Within DFT (PBEsol), AgSi₃Th₂ [P6̄m2, No. 187] is found to have an electrical resistivity of a square nanowire 8 nm wide at 300 K of 24.2 uOhm cm.
Within DFT (PBEsol), Al₂ZnZr [P4/mmm, No. 123] is found to have an electrical resistivity of a square nanowire 8 nm wide at 300 K of 23.5 uOhm cm.
Within DFT (PBEsol), ILa₂Ni₂ [P2₁/m, No. 11] is found to have an electrical resistivity of a square nanowire 8 nm wide at 300 K of 116.5 uOhm cm.
BiCa [P6₃/mmc, No. 194] was studied in DFT (PBEsol), where its electrical resistivity of a square nanowire 8 nm wide at 300 K equals 10.0 uOhm cm.
LaPd₂Si₂ [I4/mmm, No. 139] was studied in DFT (PBEsol), where its electrical resistivity of a square nanowire 8 nm wide at 300 K equals 18.5 uOhm cm.
Th2Al [I4/mcm] was studied in DFT (PBEsol), where its electrical resistivity of a square nanowire 8 nm wide at 300 K equals 34.3 uOhm cm.
CsHg₄Na [P6/mmm, No. 191] was studied in DFT (PBEsol), where its electrical resistivity of a square nanowire 8 nm wide at 300 K equals 61.6 uOhm cm.
Li₅BCH₂ [P6̄m2, No. 187] was studied in DFT (PBEsol), where its electrical resistivity of a square nanowire 8 nm wide at 300 K equals 25.5 uOhm cm.
Within DFT (PBEsol), Mg2Ni3Si [R-3m] is found to have an electrical resistivity of a square nanowire 8 nm wide at 300 K of 17.1 uOhm cm.
CdPd₂Zn [P4/mmm, No. 123] was studied in DFT (PBEsol), where its electrical resistivity of a square nanowire 8 nm wide at 300 K equals 14.1 uOhm cm.
Within DFT (PBEsol), CaNSr [R3m, No. 160] is found to have an electrical resistivity of a square nanowire 8 nm wide at 300 K of 28.9 uOhm cm.
Within DFT (PBEsol), Os₂Si₂Sr [I4/mmm, No. 139] is found to have an electrical resistivity of a square nanowire 8 nm wide at 300 K of 30.6 uOhm cm.